{"compound": "N2 on θ-TaN(0001), clean Ta-terminated slab", "system": "adsorbed without dissociation, 1.12/nm²", "method": "r2SCAN+rVV10", "remark": "the surface is metastable, as it has a lower form", "adsorbate net charge from Bader analysis [e]": -1.90, "change in work function on adsorption (ΔΦ) [eV]": -0.11}
{"compound": "SiF2CH3 adsorbate on NiSi2(111), Si-terminated", "method": "rev-vdW-DF2", "q_ads (Bader) [e]": -0.02, "ΔΦ upon adsorption (1 adsorbate per 1.15 nm²) [eV]": 0.03, "wavenumber of the stiffest harmonic adsorbate mode [cm^-1]": 3029}
{"compound": "OH on the bare tungsten (110) surface", "system": "adsorbed without dissociation, 0.88/nm²", "method": "r2SCAN+rVV10", "adsorbate net charge from Bader analysis [e]": -0.67, "change in work function on adsorption (ΔΦ) [eV]": -0.45, "absolute net spin population of the adsorbate from Hirshfeld analysis [Bohr magnetons]": 0.00}
{"compound": "cyclo-CCH(O)CH2CH2CCHCH2CH2 adsorbed on Rh(111)", "method": "rev-vdW-DF2", "q_ads (Bader) [e]": -0.68, "ΔΦ upon adsorption (1 adsorbate per 1.01 nm²) [eV]": -1.06, "wavenumber of the stiffest harmonic adsorbate mode [cm^-1]": 2998}
{"compound": "CH3C(O)O adsorbed on the Ir (111) facet", "method": "rev-vdW-DF2", "q_ads (Bader) [e]": -0.46, "ΔΦ upon adsorption (1 adsorbate per 1.03 nm²) [eV]": -0.80, "wavenumber of the stiffest harmonic adsorbate mode [cm^-1]": 3075}
{"compound": "HCl adsorbed on diamond(100)-(2×1), with one H on each dimer atom", "system": "coverage 0.99 per nm², intact", "method": "r2SCAN+rVV10", "adsorbate net charge from Bader analysis [e]": -0.02, "change in vacuum level on adsorption [eV]": 0.43}
{"compound": "CH2C adsorbed on Co(0001)", "method": "rev-vdW-DF2", "q_ads (Bader) [e]": -0.54, "ΔΦ upon adsorption (1 adsorbate per 0.85 nm²) [eV]": -0.28, "wavenumber of the stiffest harmonic adsorbate mode [cm^-1]": 3065}
{"compound": "Mo(CO)6 on OH/H-terminated Si(100)-(2×1), one of each per dimer, with the OH groups all on one side of the dimer row", "system": "adsorbed without dissociation, 0.85/nm²", "method": "r2SCAN+rVV10", "adsorbate net charge from Bader analysis [e]": -0.04, "change in vacuum level on adsorption [eV]": 0.03}
{"compound": "HCHO adsorbed on the clean Si-Co-Si-terminated CoSi2(111) surface", "system": "adsorbed without dissociation, 0.91/nm²", "method": "r2SCAN+rVV10", "adsorbate net charge from Bader analysis [e]": -1.34, "change in work function on adsorption (ΔΦ) [eV]": -0.41}
{"compound": "NF3/a-InGaZnO4, clean amorphous surface", "system": "adsorbed without dissociation, 0.86/nm²", "method": "r2SCAN+rVV10", "remark": "one small patch, and a learned potential made the glass; at best metastable, as a reacted form is lower in r2SCAN+rVV10", "adsorbate net charge from Bader analysis [e]": 0.02, "change in vacuum level on adsorption [eV]": -0.32}
{"compound": "atomic H adsorbed on Ge(100)-(2×1), with one SH and one H on each dimer, and every SH on the same side of the row", "system": "coverage of 0.78 × 10¹⁴ cm⁻²", "method": "r2SCAN+rVV10", "remark": "a bond of the surface opens", "adsorbate net charge from Bader analysis [e]": -0.32, "change in vacuum level on adsorption [eV]": -0.07, "absolute net spin population of the adsorbate from Hirshfeld analysis [Bohr magnetons]": 0.01}
{"compound": "CH3N(CH2)CH3 adsorbate on Al3Ti(110), Al-terminated", "method": "rev-vdW-DF2", "q_ads (Bader) [e]": -0.82, "ΔΦ upon adsorption (1 adsorbate per 1.4 nm²) [eV]": -0.55, "wavenumber of the stiffest harmonic adsorbate mode [cm^-1]": 3019}
{"compound": "SiH3SiH2 on F/Mo(110) at an F precoverage of 10.7 atoms/nm²", "system": "surface cell area 1.12 nm²", "method": "rev-vdW-DF2", "remark": "the layer rearranges into a higher form than its reference, and a lower one may exist; the layer has a lower arrangement that the search missed", "q_ads (Bader) [e]": -0.29, "ΔΦ_ads [eV]": -0.21, "wavenumber of the stiffest harmonic adsorbate mode [cm^-1]": 2189}
{"compound": "W(CO)6 on H-precovered Ru(0001) at one monolayer, H in fcc hollows", "system": "adsorbed without dissociation, 0.99/nm²", "method": "r2SCAN+rVV10", "adsorbate net charge from Bader analysis [e]": -0.04, "change in work function on adsorption (ΔΦ) [eV]": -0.09}
{"compound": "C2 on Co/Si-terminated CoSi(100) with 15.4 preadsorbed Si atoms per nm²", "system": "surface cell area 1.17 nm²", "method": "rev-vdW-DF2", "remark": "the surface itself rearranges", "q_ads (Bader) [e]": -3.15, "ΔΦ_ads [eV]": 0.02, "wavenumber of the stiffest harmonic adsorbate mode [cm^-1]": 1073}
{"compound": "InMe3 adsorbed on α-cristobalite SiO2(101) with 4.9 single silanols per nm²", "system": "adsorbed without dissociation, 0.61/nm²", "method": "r2SCAN+rVV10", "adsorbate net charge from Bader analysis [e]": 0.01, "change in vacuum level on adsorption [eV]": -0.07}